DFT results

BiNiO2F2 in No. 15
functional: PBE+U
magnetization M: 0.5 μB per atom